{"formula": "La2Ni3", "sg": "Cmce", "case": "(110) surface, 8.8 Å film", "xc": "vdW-DF", "work function [eV]": 2.3}